DFT results

r²SCAN gives EuGa₂Si₂O₈ (#147) (T = 600 K) a κ_lat (a axis) of 1.5 W/mK, a b-direction phonon thermal conductivity k_ph of 1.5 W/mK and a lattice thermal conductivity along the c axis of 1.2 W/mK.
r²SCAN+U predicts that SrLa₃Mn₃CrO₁₂ (#146) (T = 300 K) has a κ_lat (a axis) of 2.0 W/mK, a b-direction phonon thermal conductivity k_ph of 2.0 W/mK and a lattice thermal conductivity along the c axis of 2.3 W/mK.